Computed values

We ran SevenNet-0 (machine-learned potential) on platinous sulfide (PtS) in R3m (remark: without LO-TO splitting) and found that its highest-frequency Γ mode without LO–TO splitting is 413 cm⁻¹.